Calculated properties

With hybrid DFT (HSE06), we obtain for tetragonal intermetallic Pt3Pd [I4/mmm] a lowest optical phonon at the zone centre (negative if imaginary) of 66.31 cm⁻¹. Calculations on tetragonal intermetallic CaCoSn [P4/nmm] with SevenNet-l3i5 (machine-learned potential) yield a lowest optical phonon at the zone centre (negative if imaginary) of 35.44 cm⁻¹. Calculations on tetragonal intermetallic VPt [P4/mmm] (+1% (001) biaxial strain) with DFT (r2SCAN) yield a lowest optical phonon at the zone centre (negative if imaginary) of 168.3 cm⁻¹. With r2SCAN+D3(BJ)-ATM, we obtain for Na2MgSnSe4 [I-4] (at 2 GPa) a lowest optical phonon at the zone centre (negative if imaginary) of 59.50 cm⁻¹, a mean electronic relative permittivity of 4.952, a long-wavelength refractive index (mean over directions) of 2.225 and a birefringence (extraordinary less ordinary index) of -0.051. With DFT (r2SCAN), we obtain for rhombohedral ordered Ga0.75Al0.25P [R3m] a lowest optical phonon at the zone centre (negative if imaginary) of 68.72 cm⁻¹, a mean lattice thermal conductivity at 300 K of 54.87 W/(m K), a lattice thermal conductivity across the c axis at 300 K of 61.40 W/(m K) and a mean lattice thermal conductivity at 300 K with a single isotope of each element of 57.10 W/(m K). With SevenNet-l3i5 (machine-learned potential), we obtain for rhombohedral Li2Cd2PBi [R3m] a lowest optical phonon at the zone centre (negative if imaginary) of 34.85 cm⁻¹. With HISS, we obtain for rhombohedral Sn3NO4F3 [R3] (P = 5 GPa) a lowest optical phonon at the zone centre (negative if imaginary) of 56.23 cm⁻¹. With DFT (LDA), we obtain for SrRu2O6 [P-31m] (-1.5% biaxial strain in the (0001) plane) a lowest optical phonon at the zone centre (negative if imaginary) of 103.2 cm⁻¹. Calculations on CaAl2La [Fm-3m] with HISS yield a lowest optical phonon at the zone centre (negative if imaginary) of 163.1 cm⁻¹. Calculations on tetragonal intermetallic Al3W2V [P4/mmm] (at the lattice parameters of Ta3W2V) with hybrid DFT (HSE06) yield a lowest optical phonon at the zone centre (negative if imaginary) of 105.6 cm⁻¹. Calculations on omega-Ti (ε_[0001] = -0.75%, uniaxial) with DFT (LDA) yield a lowest optical phonon at the zone centre (negative if imaginary) of 139.3 cm⁻¹. Calculations on ZrCu2Cd [Fm-3m] with PET-OMAD-S (machine-learned potential) yield a lowest optical phonon at the zone centre (negative if imaginary) of 132.1 cm⁻¹.